DFT-HSE06 run on MnAu3S4 (I-42m, No. 121) (remark: doubtful) finished: largest normal-mode wavenumber at the simulation cell's Brillouin-zone center = 300.1 1/cm
DFT-PBEsol run on W2B3 (Imm2) (remark: without LO-TO splitting) finished: highest-frequency Γ mode without LO–TO splitting = 826 1/cm
DFT-HSE06 run on CsZn4P3 (R-3m, No. 166) finished: calculated minimum direct energy gap = 1.295 eV
DFT-PBEsol run on CaO2 (C2/c), -3% biaxial strain in the (001) plane finished: volume per atom = 12 A^3/atom